First-principles data

HfZrSnS6, sheet, -1.2% biaxial strain in its plane by MACE-MPA-0 (machine-learned potential) => strain energy 3.322 meV atom⁻¹, mean in-plane stress (σ_xx + σ_yy)/2 (negative in compression) -1.152 N/m